TM run on Sc₄SiTe₃ (P2/c), substitutional Se on the Te site (Se_Te) (site 1 of 3), substitution level 1/12 (remark: doubtful: it includes the strain energy of another functional's geometry) finished: substitution energy = -0.93 eV
EAM (force field) run on PdAu₃Al (C2/m) finished: G_Hill = 30.22 GPa, aggregate Young's modulus Y (VRH) = 84.77 GPa, polycrystalline Poisson's ratio ν (Hill average) = 0.402, longitudinal acoustic velocity (polycrystalline average) = 3.566 km s⁻¹, polycrystalline transverse sound velocity = 1.441 km s⁻¹, Θ_D (elastic) = 190.7 K
DFT (LDA) run on TiAlN₂ (I4̄2d), neutral Al vacancy (V_Al), 32-atom simulation cell finished: electronic DOS in a window of about ±0.4 eV centered on the Fermi energy = 0.428 states/eV per atom
DFT-HSE06 run on TaMo7N8 (Cm), O substituting for N (site 5 of 6), 1 in 16 finished: electronic DOS in a window of about ±0.4 eV centered on the Fermi energy = 0.246 states/eV per atom
DFT-PBEsol run on ordered In₀.₅Ga₀.₅S₀.₂₅Te₀.₇₅ (R3m), (112̄0) face, film thickness 8.3 Å finished: calculated VBM–CBM gap = 0.00 eV
DFT-PBEsol run on Ru₂CoNi₂Al₅ (P4/mmm), (110) face, film thickness 4.2 Å (remark: doubtful) finished: electronic DOS in a window of about ±0.2 eV centered on the Fermi energy = 1.036 states/eV per atom
PBEsol+DMFT run on Ti2ZrMoC4 (R3m) finished: calculated VBM–CBM gap = 0.00 eV
DFT-HSE06 run on Cu₂Sn₃ (R3̄c), (0001) face, film thickness 10.5 Å (remark: doubtful: it includes the strain energy of another functional's geometry) finished: E_surf = 0.76 J m⁻²